| Crystal | Space group | Case | Theory | Remark | Result |
|---|---|---|---|---|---|
| tetragonal IrO₂ (iridium dioxide) | P4₂/mnm, tetragonal | Bᵢ migration, 3D migration, highest saddle point, B with 2 O neighbours, host Ir atoms relaxed off-site | r²SCAN | - | B Bader charge 2.18 e; QTAIM atomic basin volume of B 1.9 Å^3 |
| (2×2) adatom and rest-atom reconstruction of bare Si(111) | - | B atom (in BCl2; bonded to 2 Cl, and to Si of the surface) of reacted BCl3 (split into BCl2 (on Si) and Cl (on Si)), adsorption density 0.65 nm⁻² | r2SCAN on r2SCAN+rVV10 geometries | the real surface's full reconstruction is left out; other products may be lower | Bader atomic charge q(B) in the electronic ground state 0.82 e |
| an extra B atom in amorphous Ni55W45 | - | relaxed from the largest voids, mean over sites | r²SCAN | a learned potential made the glass | B Bader charge in the transition state for the lowest-barrier migration hop -0.53 e; Bader volume of B at the saddle point of the lowest-barrier hop 8.4 Å^3; magnetic moment of B at the saddle point of the lowest-barrier hop 0 μB; first-neighbor distance of B at the saddle of the hop with the lowest activation energy 1.89 angstrom |